Relaxed structures from a DFT study of the aqueous cleavage of the Si-O bond of Si(CH3)(OH)2-OSiH3 (a cluster model of a low-k organosilicate) by HF; no further explicit waters

They can include metastable forms and fragments. Learned potentials proposed many of the starting structures.

The reactants' complex (1 C, 1 F, 9 H, 3 O and 2 Si atoms, singlet), relaxed in B3LYP-D4 in a continuum of water:
16
pbc="F F F"
C 1.518 0.16 -1.852
Si 0.759 -0.204 -0.222
O 1.522 -1.511 0.415
O 0.882 1.082 0.841
O -0.846 -0.429 -0.335
Si -2.327 -0.766 0.301
F -1.011 2.222 2
H 1.42 -0.705 -2.527
H 1.024 1.026 -2.32
H 2.589 0.39 -1.739
H 1.279 -1.826 1.299
H -0.261 1.786 1.551
H -2.205 -1.055 1.75
H -2.882 -1.948 -0.398
H -3.216 0.4 0.094
H 1.756 1.377 1.142

The products' complex (1 C, 1 F, 9 H, 3 O and 2 Si atoms, singlet), relaxed in B3LYP-D4 in a continuum of water:
16
pbc="F F F"
C -0.939 -1.797 -0.265
Si -1.634 -0.246 0.427
O -3.052 -0.566 1.176
O -0.672 0.562 1.464
O 1.811 1.163 0.567
Si 2.311 1.085 -1.025
F -1.949 0.764 -0.813
H 0.006 -1.596 -0.794
H -1.643 -2.256 -0.978
H -0.738 -2.519 0.542
H 0.242 0.809 1.176
H 2.466 1.299 1.27
H 2.943 2.361 -1.434
H 3.272 -0.028 -1.215
H 1.071 0.842 -1.791
H -3.497 0.124 1.693

An intermediate (1 C, 1 F, 9 H, 3 O and 2 Si atoms, singlet), relaxed in B3LYP-D4 in a continuum of water:
16
pbc="F F F"
C 0.934 0.104 1.48
Si -0.655 -0.414 0.652
O -1.067 -2.022 0.448
O -1.877 0.914 0.202
O -0.165 -0.203 -0.991
Si 1.125 0.156 -1.919
F -1.578 -0.381 2.092
H 1.812 -0.321 0.968
H 0.968 -0.191 2.539
H 1.029 1.202 1.434
H -0.788 -2.374 -0.41
H -2.501 1.32 0.829
H 1.673 1.502 -1.598
H 0.705 0.147 -3.343
H 2.217 -0.838 -1.743
H -1.83 1.399 -0.64
